{"formula": "Rh2GeSb", "sg": "Pmc21", "xc": "HSE06", "density of states N(E) averaged over approximately E_F ± 0.2 eV [states/eV per atom]": 0.116}
{"formula": "LaSnP2", "sg": "P4/mmm", "xc": "PET-OMAD-S (machine-learned potential)", "remark": "doubtful: the cell and its end members may not have kept one structure", "ΔH_mix relative to SnP (Fm-3m) and LaP (Fm-3m) [meV/atom]": 89.99}
{"formula": "CaO", "sg": "P63/mmc", "xc": "r²SCAN", "mass density [g/cc]": 2.816, "mean nearest-neighbour distance [angstrom]": 2.307, "a-axis lattice constant [angstrom]": 3.996, "lattice parameter c [angstrom]": 4.782, "shortest Ca–X distance (X any atom) [angstrom]": 2.307, "lab value": "CaO (lime, cubic, Fm-3m): density = 3.3 g/cm³"}
{"formula": "Al2Co3Hf", "sg": "P4/mmm", "xc": "SevenNet-0 (machine-learned potential)", "formation enthalpy [eV per atom]": -0.52}
{"formula": "Hf2Mo", "sg": "Cmcm", "case": "-1% uniaxial strain along [010]", "xc": "MACE-MPA-0 (machine-learned potential)", "remark": "without LO-TO splitting", "top zone-centre optical mode [cm^-1]": 150}
{"formula": "ordered AgIn0.5Ga0.5Se0.5Te1.5", "sg": "P1", "case": "at 6 GPa", "xc": "PET-OMat-S (machine-learned potential)", "average volume per atom [Å^3/atom]": 27.2}
{"formula": "TiRu2", "sg": "Cmmm", "xc": "PET-OMat-S (machine-learned potential)", "formation enthalpy [eV per atom]": -0.26}
{"formula": "Pb3Ga2O6", "sg": "I4/mmm", "xc": "HSE06", "theoretical E_g (direct) [eV]": 2.545}